At the B2GP-PLYP-D3(BJ)//ωB97X-D3(BJ) level, the electron-impact fragmentation of CHFI2 gas into the cation CHFI⁺ and the atomic anion I⁻ (remark: not checked against measurements) shows a thermochemical threshold energy at 0 K of 7.21 eV.
According to PBE0-D3(BJ)//ωB97X-D3(BJ), the gas-phase dissociative ionization e⁻ + Si(allyl)Me3 → Si(allyl)Me2 + CH3⁺ + 2 e⁻ (remark: not checked against measurements) has a thermochemical threshold energy at 0 K of 13.62 eV.